First-principles data

Within DFT-PBEsol, Cr-doped rocksalt AlN with 4.17% of the cation sites substituted (no applied stress, one SQS realization with cell contents Al46Cr2N48) (remark: not checked against measurements) is found to have a cell parameter a of 4.049 Å. bcc Mo(110) under a thin melt-quenched TiN layer (layer of 45 atoms per nm², mean of 2 samples, 112 Å² surface cell) was studied in PBEsol + Boltzmann transport (remark: the same calculation in r2SCAN missed its lab check; a learned potential made the layer; so thin a layer can crystallize, which makes the result depend on the cell), where its surface diffuseness 1 − p (0 = fully specular) equals 0.757, its resistivity size-effect coefficient per surface, Δρ × t, thick-film limit, average over current directions equals 7.76 μΩ cm nm, its resistivity size-effect coefficient per surface, Δρ × t, thick-film limit, transport along [001] equals 8.74 μΩ cm nm and its resistivity size-effect coefficient per surface, Δρ × t, thick-film limit, transport along [1-10] equals 6.77 μΩ cm nm. Within rev-vdW-DF2, *Al(CH3)3F → *Al(CH3)2F + *CH3 on the Al-terminated (110) facet of Al3Ti (remark: this method missed its lab check) is found to have an activation energy from the adsorbed reactant of 0.23 eV. Within DFT-HSE06, interstitial Ti in c-Si (charge +1, spin 3/2, about Td symmetry, nucleus: Si with 4 Si at 2.36 Å, 8.06 Å from the atom with the most spin, mean of 24 alike) (remark: the isotropic part lacks core polarization) is found to have a ²⁹Si HFC Axx (principal value of smallest magnitude) of -1.06 MHz, a ²⁹Si hyperfine parameter A2 (principal values ordered by magnitude) of -1.09 MHz and a largest-magnitude principal component of A(²⁹Si) of -1.21 MHz. HF-adsorbed fluorinated m-ZrO2(-111) (rearranged, with surface F, 6.0 HF/nm²) (cell area 1.33 nm²) was studied in r2SCAN+rVV10 (remark: a rebuilt layer, which a real surface needn't reach), where its total number of ruptured back bonds in the cell equals 31. Within r2SCAN on r2SCAN+rVV10 geometries, a surface O atom (bonded to H and Al, and to B of the adsorbate; donating an H bond to O; 0.6 Å above the adsorbate-free surface's top heavy atom) beside intact adsorbed BBr3 on hydroxylated α-Al2O3 (0001) facet with bridge-bonded OH at a surface concentration of 15.3/nm² (adsorption density 0.73 nm⁻²) (remark: a bond of the surface opens) is found to have a Q_Bader of O (ground state) of -1.55 e and an atoms-in-molecules (AIM) charge on O with the core vacancy present and its charge counted of -0.95 e. Within DD-r2SCAN, a silicon–nitrogen divacancy in beta-Si3N4 (P6_3/m, hexagonal) (N site with 3 Si ligands, mean bond length 1.73 Å, net spin moment 3 μB when the charge is +2 and 2 μB when it is +1) (remark: the same atoms are lower as another defect; the spin is unsure; a real capture probably passes through an excited state; from an extrapolated curve; such barriers missed their lab check, and real ones can be far lower) is found to have a height of the crossing point above the initial-state minimum in the configuration coordinate diagram, hole capture at q = +1 of 0.01 eV. SiH4* → SiH3* + H* on O-precovered, Si-terminated tetragonal MoSi2(112) (7.3 O/nm²) (A = 1.24 nm²) was studied in harmonic transition-state theory on RPBE//rev-vdW-DF2 (remark: the layer has a lower arrangement that the search missed; the surface itself rearranges; counts from the reactant's rearranged layer; may include a further rebuilding of the surface), where its log10(reaction probability per collision from the gas) at 300 °C, site blocking by the layer ignored equals -9.7.